Simulation summary

Calculations on an O atom (bonded to 3 Ga; 3.07 Å from the defect) at an O vacancy (charge +2; the missing O was bonded to 3 Ga; nearest metals Ga at 2.2 Å, Ga at 2.3 Å, Ga at 2.7 Å, Ga at 3.3 Å and Ga at 3.8 Å) in amorphous Ga2O3 with LAK on r²SCAN geometries (remark: such values missed their lab check; a learned potential made the glass) yield a quadrupole coupling C_Q of ¹⁷O of 5.76 MHz.
With LAK on r²SCAN geometries, we obtain for an O atom (bonded to 4 In; 3.95 Å from the defect) at interstitial H (charge +1; as a hydroxyl; nearest metals Zn at 2.4 Å, In at 2.4 Å, Zn at 2.6 Å, Ga at 2.7 Å and Zn at 2.9 Å) in amorphous oxide with a metal composition of In:Ga:Zn = 2:2:1 (remark: such values missed their lab check; a learned potential made the glass) a quadrupole coupling C_Q of ¹⁷O of 1.60 MHz.
Calculations on an O atom (bonded to 2 In, 1 Ga and 1 Zn; 2.73 Å from the defect) at an O vacancy holding one H (charge -1; as H on metal; the missing O was bonded to 2 In and 1 Zn; nearest metals In at 1.6 Å, In at 2.1 Å, In at 2.2 Å, Zn at 2.6 Å and Zn at 3.1 Å) in amorphous oxide with a metal composition of In:Ga:Zn = 3:1:1 with r²SCAN (remark: such values missed their lab check; a learned potential made the glass; it may ionize in a larger cell; metals trap two of the electrons, and in HSE06 such forms are almost never as stable as charge +1) yield a quadrupole coupling C_Q of ¹⁷O of -2.10 MHz and a field-gradient asymmetry η of 0.72.
With LAK on r²SCAN geometries, we obtain for an O atom (bonded to 4 In; 3.41 Å from the defect) at interstitial H (charge +1; as a hydroxyl; nearest metals In at 2.3 Å, In at 2.6 Å, Zn at 2.6 Å, In at 2.6 Å and In at 2.8 Å) in amorphous oxide with a metal composition of In:Ga:Zn = 4:1:1 (remark: such values missed their lab check; a learned potential made the glass) a quadrupole coupling C_Q of ¹⁷O of 2.03 MHz.
Calculations on an O atom (bonded to 3 Ga and 1 Zn; to 2 Ga and 1 Zn without the defect; 3.29 Å from the defect) at interstitial H (charge -1; as a hydroxyl; nearest metals Ga at 2.4 Å, Zn at 2.4 Å, Ga at 2.7 Å, Ga at 2.9 Å and Ga at 2.9 Å) in amorphous Ga-Zn oxide (Ga:Zn = 2:1) with HSE06 on r²SCAN geometries (remark: such values missed their lab check; a learned potential made the glass; metals trap two of the electrons, and in HSE06 such forms are almost never as stable as charge +1; includes a lasting rearrangement of the glass) yield a quadrupole coupling C_Q of ¹⁷O of 2.38 MHz.
Calculations on an O atom (bonded to 1 In, 1 Ga and 1 Zn; 3.16 Å from the defect) at an O vacancy (charge +2; the missing O was bonded to 2 In and 1 Ga; nearest metals In at 2.2 Å, Ga at 2.5 Å, Zn at 3.2 Å, Zn at 3.3 Å and In at 3.3 Å) in amorphous oxide with a metal composition of In:Ga:Zn = 5:1:6 with r²SCAN (remark: such values missed their lab check; a learned potential made the glass; includes a lasting rearrangement of the glass) yield a quadrupole coupling C_Q of ¹⁷O of 4.26 MHz and a field-gradient asymmetry η of 0.88.
Calculations on an O atom (bonded to 2 In and 2 Zn; 3.79 Å from the defect) at interstitial H (charge -1; as a hydroxyl; nearest metals In at 2.5 Å, In at 2.6 Å, In at 2.6 Å, Ga at 2.9 Å and In at 3.0 Å) in amorphous In-Ga-Zn oxide (In:Ga:Zn = 1:2:1) with LAK on r²SCAN geometries (remark: such values missed their lab check; a learned potential made the glass; it may ionize in a larger cell; metals trap two of the electrons, and in HSE06 such forms are almost never as stable as charge +1; includes a lasting rearrangement of the glass) yield a quadrupole coupling C_Q of ¹⁷O of -1.97 MHz.
With HSE06 on r²SCAN geometries, we obtain for an O atom (bonded to 2 In and 1 Zn; 3.05 Å from the defect) at an O vacancy holding one H (charge -1; as H on metal; the missing O was bonded to 1 In and 2 Ga; nearest metals Ga at 1.7 Å, Ga at 1.8 Å, In at 2.5 Å, Ga at 3.4 Å and Zn at 3.4 Å) in amorphous InGaZnO4 (cooled at 270 K/ps) (remark: such values missed their lab check; a learned potential made the glass; metals trap two of the electrons, and in HSE06 such forms are almost never as stable as charge +1; includes a lasting rearrangement of the glass) a quadrupole coupling C_Q of ¹⁷O of 5.88 MHz.
With HSE06 on r²SCAN geometries, we obtain for an O atom (bonded to 3 Ga; 2.50 Å from the defect) at an O vacancy (charge +2; the missing O was bonded to 1 In and 2 Ga; nearest metals Ga at 2.2 Å, In at 2.3 Å, Ga at 2.4 Å, Ga at 3.4 Å and Zn at 3.5 Å) in amorphous oxide with a metal composition of In:Ga:Zn = 2:3:1 (remark: such values missed their lab check; a learned potential made the glass) a quadrupole coupling C_Q of ¹⁷O of 6.24 MHz.
With HSE06 on r²SCAN geometries, we obtain for an O atom (bonded to 2 In and 1 Ga; 3.87 Å from the defect) at interstitial H (charge -1; as H on metal; nearest metals In at 1.9 Å, In at 2.0 Å, Ga at 2.8 Å, Ga at 3.2 Å and In at 3.4 Å) in a-In-Ga-O (cation ratio In:Ga = 3:1) (remark: such values missed their lab check; a learned potential made the glass; usually not the lowest form at this charge) a quadrupole coupling C_Q of ¹⁷O of 5.45 MHz.
With HSE06 on r²SCAN geometries, we obtain for an O atom (bonded to 1 In and 3 Zn; 3.22 Å from the defect) at an O vacancy holding two H (charge +2; as one H on metal and a hydroxyl; the missing O was bonded to 4 In; nearest metals In at 1.9 Å, In at 2.2 Å, In at 2.3 Å, In at 2.3 Å and Zn at 3.5 Å) in a-In-Zn-O (cation ratio In:Zn = 1:1) (remark: such values missed their lab check; a learned potential made the glass) a quadrupole coupling C_Q of ¹⁷O of 2.23 MHz.
With r²SCAN, we obtain for an O atom (bonded to 3 In and 1 Ga; 3.19 Å from the defect) at an O vacancy (charge +2; the missing O was bonded to 2 In and 1 Ga; nearest metals In at 2.0 Å, In at 2.4 Å, Ga at 2.6 Å, Ga at 3.0 Å and Ga at 3.4 Å) in amorphous oxide with a metal composition of In:Ga:Zn = 3:2:1 (remark: such values missed their lab check; a learned potential made the glass) a quadrupole coupling C_Q of ¹⁷O of -4.03 MHz and a field-gradient asymmetry η of 0.15.
With r²SCAN, we obtain for an O atom (bonded to 1 In and 3 Zn; 3.46 Å from the defect) at an O vacancy holding one H (charge -1; as H on metal; the missing O was bonded to 2 In and 2 Zn; nearest metals Zn at 1.9 Å, Zn at 2.0 Å, In at 2.2 Å, In at 2.4 Å and Zn at 3.3 Å) in a-In-Zn-O (cation ratio In:Zn = 1:2) (remark: such values missed their lab check; a learned potential made the glass; it may ionize in a larger cell; metals trap two of the electrons, and in HSE06 such forms are almost never as stable as charge +1; the sign means little, as η is near 1) a quadrupole coupling C_Q of ¹⁷O of 1.58 MHz and a field-gradient asymmetry η of 0.93.
Calculations on an O atom (bonded to 1 In and 3 Zn at 1.93 to 2.11 Å) in amorphous oxide with a metal composition of In:Ga:Zn = 1:1:2 (defect-free, quenched sample 2) with r²SCAN (remark: such values missed their lab check; a learned potential made the glass) yield a quadrupole coupling C_Q of ¹⁷O of 2.34 MHz and a field-gradient asymmetry η of 0.54.
With r²SCAN, we obtain for an O atom (bonded to 3 Ga; 3.80 Å from the defect) at interstitial H (charge -1; as a hydroxyl; nearest metals Ga at 2.4 Å, In at 2.4 Å, Ga at 2.6 Å, Ga at 2.7 Å and Ga at 3.3 Å) in amorphous oxide with a metal composition of In:Ga:Zn = 1:4:1 (remark: such values missed their lab check; a learned potential made the glass; metals trap two of the electrons, and in HSE06 such forms are almost never as stable as charge +1; includes a lasting rearrangement of the glass) a quadrupole coupling C_Q of ¹⁷O of 4.58 MHz and a field-gradient asymmetry η of 0.24.
With HSE06 on r²SCAN geometries, we obtain for an O atom (neighbours Ga at 1.85 Å (which has 4 O), Zn at 1.99 Å (4 O), In at 2.07 Å (4 O); 2.1 Å from the defect) at an O vacancy (charge +2; the missing O was bonded to 2 In and 1 Zn; nearest metals In at 2.5 Å, In at 2.5 Å, Zn at 2.6 Å, Ga at 2.7 Å and Ga at 3.4 Å) in amorphous In-Ga-Zn oxide (In:Ga:Zn = 2:1:1) (remark: such values missed their lab check; a learned potential made the glass) a quadrupole coupling C_Q of ¹⁷O of 5.14 MHz and a field-gradient asymmetry η of 0.23.
Calculations on an O atom (bonded to 4 In; 2.80 Å from the defect) at an O vacancy holding two H (charge 0; as two H on metals; the missing O was bonded to 4 In; nearest metals In at 2.1 Å, In at 2.4 Å, In at 2.7 Å, In at 2.8 Å and In at 3.5 Å) in amorphous In2O3 with HSE06 on r²SCAN geometries (remark: such values missed their lab check; a learned potential made the glass; includes a lasting rearrangement of the glass) yield a quadrupole coupling C_Q of ¹⁷O of -2.47 MHz.
Calculations on an O atom (bonded to 2 In and 2 Zn at 1.98 to 2.20 Å) in amorphous oxide with a metal composition of In:Ga:Zn = 5:1:3 (defect-free, quenched sample 1) with r²SCAN with semicore states (remark: such values missed their lab check; a learned potential made the glass) yield a quadrupole coupling C_Q of ¹⁷O of 2.42 MHz.
With LAK on r²SCAN geometries, we obtain for an O atom (bonded to 3 In; 3.82 Å from the defect) at an O vacancy holding one H (charge -1; as H on metal; the missing O was bonded to 2 In and 2 Zn; nearest metals In at 1.3 Å, In at 1.7 Å, In at 2.8 Å, Zn at 3.8 Å and Ga at 3.8 Å) in amorphous In-Ga-Zn oxide (In:Ga:Zn = 3:1:2) (remark: such values missed their lab check; a learned potential made the glass; metals trap two of the electrons, and in HSE06 such forms are almost never as stable as charge +1) a quadrupole coupling C_Q of ¹⁷O of 4.25 MHz.
Calculations on an O atom (bonded to 2 In and 1 Ga; 3.23 Å from the defect) at an O vacancy (charge 0; the missing O was bonded to 4 In; nearest metals In at 1.9 Å, In at 2.1 Å, In at 2.2 Å, Ga at 3.3 Å and In at 3.6 Å) in a-In-Ga-O (cation ratio In:Ga = 1:2) with HSE06 on r²SCAN geometries (remark: such values missed their lab check; a learned potential made the glass) yield a quadrupole coupling C_Q of ¹⁷O of 5.40 MHz.
Calculations on an O atom (bonded to 1 Ga and 3 Zn at 1.88 to 2.07 Å) in a-Ga-Zn-O (cation ratio Ga:Zn = 1:2) (defect-free, quenched sample 2) with LAK on r²SCAN geometries (remark: such values missed their lab check; a learned potential made the glass) yield a quadrupole coupling C_Q of ¹⁷O of 3.19 MHz.
Calculations on an O atom (bonded to 1 In and 2 Ga at 1.82 to 2.16 Å) (the higher in coupling of 2 such) in amorphous In-Ga oxide (In:Ga = 1:1) (defect-free, quenched sample 1) with HSE06 on r²SCAN geometries (remark: such values missed their lab check; a learned potential made the glass) yield a quadrupole coupling C_Q of ¹⁷O of 5.76 MHz.
Calculations on an O atom (bonded to 4 Ga; 2.90 Å from the defect) at an O vacancy (charge 0; the missing O was bonded to 3 Ga; nearest metals Ga at 1.6 Å, Ga at 1.6 Å, Ga at 2.3 Å, Ga at 3.3 Å and Ga at 3.7 Å) in amorphous Ga-Zn oxide (Ga:Zn = 5:1) with LAK on r²SCAN geometries (remark: such values missed their lab check; a learned potential made the glass) yield a quadrupole coupling C_Q of ¹⁷O of 2.05 MHz.
Calculations on an O atom (bonded to 1 Ga and 3 Zn; 3.14 Å from the defect) at interstitial H (charge -1; as H on metal; nearest metals Zn at 1.6 Å, Zn at 1.7 Å, Zn at 2.2 Å, Zn at 2.8 Å and Zn at 3.2 Å) in a-Ga-Zn-O (cation ratio Ga:Zn = 1:5) with HSE06 on r²SCAN geometries (remark: such values missed their lab check; a learned potential made the glass; usually not the lowest form at this charge; includes a lasting rearrangement of the glass) yield a quadrupole coupling C_Q of ¹⁷O of 2.98 MHz.
With LAK on r²SCAN geometries, we obtain for an O atom (bonded to 1 In and 3 Zn; 3.36 Å from the defect) at interstitial H (charge -1; as H on metal; nearest metals Zn at 1.6 Å, Zn at 1.7 Å, In at 3.0 Å, Zn at 3.3 Å and In at 3.4 Å) in a-In-Zn-O (cation ratio In:Zn = 2:1) (remark: such values missed their lab check; a learned potential made the glass; usually not the lowest form at this charge) a quadrupole coupling C_Q of ¹⁷O of 1.10 MHz.
With LAK on r²SCAN geometries, we obtain for an O atom (bonded to 1 In, 1 Ga and 1 Zn; 2.68 Å from the defect) at interstitial H (charge -1; as H on metal; nearest metals Zn at 1.6 Å, In at 2.1 Å, In at 2.9 Å, In at 3.0 Å and In at 3.1 Å) in amorphous oxide with a metal composition of In:Ga:Zn = 4:2:3 (remark: such values missed their lab check; a learned potential made the glass; usually not the lowest form at this charge) a quadrupole coupling C_Q of ¹⁷O of 4.17 MHz.
Calculations on an O atom (bonded to 1 In and 2 Ga at 1.84 to 2.15 Å) in amorphous In-Ga-Zn oxide (In:Ga:Zn = 10:1:1) (defect-free, quenched sample 4) with HSE06 on r²SCAN geometries (remark: such values missed their lab check; a learned potential made the glass) yield a quadrupole coupling C_Q of ¹⁷O of 5.46 MHz.
With HSE06 on r²SCAN geometries, we obtain for an O atom (bonded to 1 In, 2 Ga and 1 Zn at 1.93 to 2.24 Å) in amorphous oxide with a metal composition of In:Ga:Zn = 1:3:2 (defect-free, quenched sample 3) (remark: such values missed their lab check; a learned potential made the glass; the sign means little, as η is near 1) a quadrupole coupling C_Q of ¹⁷O of -2.61 MHz.